DFT results

Q: What does r2SCAN give for tetragonal Ba$_{2}$Ga$_{3}$Pt$_{4}$Si (P$\bar{4}$m2, #115)?
A: The maximum ρλ over the transport axes is 56.5 ×10⁻¹⁶ Ω m².

Q: What does r2SCAN give for tetragonal SbSn$_{5}$Y$_{8}$ (I$\bar{4}$, #82)?
A: The maximum ρλ over the transport axes is 52.0 ×10⁻¹⁶ Ω m² and the current spin polarization is 80 %.